Calculated properties

* Ti$_2$RuAl (P4/mmm): r2SCAN elastic Debye temperature 424.6 K
* WMoC (P3m1): r2SCAN elastic Debye temperature 504.6 K
* Ti$_2$Pt$_2$GeSi (P-4m2): PBEsol elastic Debye temperature 349.0 K
* TiNbC$_2$ (P4/mmm): PBEsol elastic Debye temperature 873.6 K
* Ga3PSb2 (Imm2): PET-OMAD-S (machine-learned potential) elastic Debye temperature 278.0 K
* α-scandium: PBEsol elastic Debye temperature 380.4 K; vs lab value: Debye temperature 360 K (hcp)
* nickeline (NiAs) (P63/mmc): PBEsol elastic Debye temperature 360.3 K
* InGaN2 (P-4m2), -1.2% uniaxial strain along [001]: PBEsol elastic Debye temperature 465.6 K
* ZnTe (F-43m): PBEsol elastic Debye temperature 224.9 K; vs lab value: Debye temperature 215 K (zinc blende, effective value from Lamb-Mössbauer factor, 67Zn Mössbauer recoil-free fraction)
* AlBN2 (P3m1): PBEsol elastic Debye temperature 1070 K
* NaInSe2 (C2/m): PBEsol elastic Debye temperature 253.9 K
* RuTi (Pm-3m), same cell size and shape as RuAl: PBEsol elastic Debye temperature 542.4 K
* KSnP (P6$_3$mc): rev-vdW-DF2 elastic Debye temperature 247.7 K
* IrCuAl$_2$ (P4/mmm): r2SCAN elastic Debye temperature 427.9 K
* VNbCN (P3m1): PBEsol elastic Debye temperature 725.9 K
* gamma-TiAl (P4/mmm): PET-OMAD-S (machine-learned potential) elastic Debye temperature 522.5 K